Computed values

amorphous SiO2 with 4.1 OH groups/nm², surface O atom (bonded to H and Si, and to Ta of the adsorbate; donating an H bond to O; 0.1 Å below the adsorbate-free surface's top heavy atom) beside intact adsorbed TaCl5, surface coverage 0.69 nm⁻² | PBEsol ΔSCF on r2SCAN+rVV10 geometries (remark: its lab check passed, but had no case like this; one small patch, and a learned potential made the glass; the surface is metastable, as it has a lower form) | O 1s core-level binding energy (CLBE, from the surface's pre-adsorption vacuum level, aligned to one measured peak): 538.62 eV | O 1s chemical shift referenced to the substrate's own O 1s line: 0.46 eV
bare NiAl(110), O atom (bonded to S, and to Al and Ni of the surface) of intact adsorbed SO2, coverage 1.08 per nm² | r2SCAN ΔSCF on r2SCAN+rVV10 geometries (remark: its lab check passed, but had no case like this) | binding energy Eb of the oxygen 1s level with respect to the Fermi energy after calibration to one experimental line: 530.91 eV
amorphous HfO2 with 6.7 OH groups/nm², O atom (in CH3O3S; bonded to S) of reacted MeSO3H (split into CH3O3S (on Hf) and H (on O)), surface coverage 0.84 nm⁻² | r2SCAN ΔSCF on r2SCAN+rVV10 geometries (remark: its lab check passed, but had no case like this; one small patch, and a learned potential made the glass; other products may be lower) | O 1s core-level binding energy (CLBE, from the surface's pre-adsorption vacuum level, aligned to one measured peak): 536.23 eV | O 1s chemical shift referenced to the substrate's own O 1s line: 1.88 eV | initial-state O 1s chemical shift referenced to the substrate signal: 0.63 eV | final-state term of ΔEB(O 1s) relative to the substrate peak: 1.25 eV
amorphous Ta2O5 between TiN(001) electrodes, O atom (bonded to 1 Ta at 1.85 Å and 1 Ti at 1.93 Å with an angle of 107°; 2.0 Å into the amorphous Ta2O5 from the electrode's outer plane) in a stack | r2SCAN ΔSCF (remark: atoms' shifts narrowly missed their lab check; one small model of the interface; the oxide's binding energies are probably too high) | binding energy of the oxygen 1s core level from the Fermi energy, calibrated using one experimental line: 530.03 eV
gaseous acetic acid (AcOH), O atom (bonded to H and C), isolated, in vacuum | RPBE ΔSCF on r2SCAN+rVV10 geometries | O 1s BE (vs. E_vac, one-point calibration to experiment): 540.01 eV | EB(O 1s) − EB(O 1s of O bonded to 2 H in gas-phase H2O): 0.11 eV
bare α-Al2O3(0001), surface O atom (bonded to 3 Al, and to Ga of the adsorbate; 0.1 Å above the adsorbate-free surface's top heavy atom; one of 2 alike) beside reacted GaEt3 (split into C4H10Ga (on Al and O) and C2H5 (on Al)), coverage 0.73 per nm² | HSE06 ΔSCF on r2SCAN+rVV10 geometries (remark: its lab check passed, but had no case like this; other products may be lower) | O 1s core-level binding energy (CLBE, from the surface's pre-adsorption vacuum level, aligned to one measured peak): 536.00 eV | O 1s chemical shift referenced to the substrate's own O 1s line: 0.76 eV
surface-hydroxylated m-ZrO2(-111) (4.5 OH_br/nm²), surface O atom (bonded to 3 Zr, and to Zr of the adsorbate; 0.9 Å below the adsorbate-free surface's top heavy atom) beside the adsorbed product of the step O-H* + Zr(NMe2)4 → O-Zr(NMe2)3* + HNMe2, surface coverage 0.75 nm⁻² | PBEsol ΔSCF on r2SCAN+rVV10 geometries (remark: its lab check passed, but had no case like this; the product may have lower forms) | O 1s core-level binding energy (CLBE, from the surface's pre-adsorption vacuum level, aligned to one measured peak): 534.74 eV | O 1s chemical shift referenced to the substrate's own O 1s line: -0.09 eV
amorphous HfO2 between Ru(0001) electrodes, O atom (bonded to 4 Hf at 2.11 to 2.27 Å; 3.3 Å into the amorphous HfO2 from the electrode's outer plane) in a stack | PBEsol ΔSCF on r2SCAN geometries (remark: atoms' shifts narrowly missed their lab check; one small model of the interface; the stack has a lower, rebuilt form; the oxide's binding energies are probably too high) | binding energy of the oxygen 1s core level from the Fermi energy, calibrated using one experimental line: 530.59 eV
W(001)/o-Hf0.5Zr0.5O2/W(001) capacitor with an excess of 6.0 O/nm², O atom (bonded to 1 W at 1.92 Å and 2 Zr at 2.09 Å; 1.7 Å into the orthorhombic Hf0.5Zr0.5O2 from the electrode's outer plane that the polarization points towards) in a stack | PBEsol ΔSCF on r2SCAN geometries (remark: atoms' shifts narrowly missed their lab check; one small model of the interface; the stack has a lower, rebuilt form; the oxide's binding energies are probably too high) | binding energy of the oxygen 1s core level from the Fermi energy, calibrated using one experimental line: 530.54 eV
amorphous SiO2 on rutile SnO2(101), mean line of the regular O atoms inside the rutile SnO2 in a stack | HSE06 ΔSCF (remark: one small model of the interface) | core-level O 1s binding energy (from the valence band maximum of rutile SnO2, calibrated to one measured line): 527.71 eV
Ru(0001) (clean surface), O atom (bonded to 3 Ru of the surface; one of 2 alike) of reacted O2 (split into 2 × O (on Ru)), surface coverage 0.99 nm⁻² | PBEsol ΔSCF on r2SCAN+rVV10 geometries (remark: other products may be lower) | binding energy Eb of the oxygen 1s level with respect to the Fermi energy after calibration to one experimental line: 530.49 eV
H–Si(100)(2×1) with one Si–H bond per dimer atom, O atom (in O2S; bonded to S) of reacted SO2 (inserted into a surface Si-Si bond), surface coverage 0.85 nm⁻² | PBEsol ΔSCF on r2SCAN+rVV10 geometries (remark: its lab check passed, but had no case like this; other products may be lower) | O 1s core-level binding energy (CLBE, from the surface's pre-adsorption vacuum level, aligned to one measured peak): 535.35 eV